First-principles data

At the DFT-r2SCAN level, a Zn atom (bonded to 4 O; 2.42 Å from the defect) at an O vacancy holding two H (charge +2; as one H on metal and a hydroxyl; the missing O was bonded to 1 Ga and 3 Zn; nearest metals Zn at 1.8 Å, Zn at 1.9 Å, Zn at 2.7 Å, Ga at 3.1 Å and In at 3.4 Å) in amorphous InGaZnO$_{4}$ (remark: such values missed their lab check; a learned potential made the glass) shows a quadrupole coupling C_Q of ⁶⁷Zn of 14.4 MHz and a field-gradient asymmetry η of 0.78.